Simulation summary

According to PBE+D3(BJ), Ag2CdGeO4 (P-3m1) has an electronic density of states near the Fermi level (within about 0.2 eV) of 0.340 states/eV per atom. According to PET-MAD-S 1.6 (machine-learned potential), NbW2Mo3 (C2/m) (-1.6% (010) biaxial strain) has a strain energy per atom of 8.839 meV per atom and an average in-plane stress (tensile positive) of -5.627 GPa. According to DFT (PBEsol), W2MoO9 (Cmmm) (uniaxial strain ε = +1.5% along [001]) has a maximum distance from O to its first-shell neighbors of 1.930 Å and a mean transverse normal strain of -0.101 %. Experiment gives PtBiTe (maslovite, Pa-3) a density of 11.81 g/cm³ (calculated from X-ray cell). According to DFT (PBE), maslovite (PtBiTe) has an a of 6.768 Å, a crystal density of 11.39 g/cm³, a nearest-neighbor distance averaged over all atoms of 2.789 Å, a minimum first-shell coordination distance d_min of Bi of 2.828 Å and a maximum distance from Bi to its first-shell neighbors of 3.020 Å.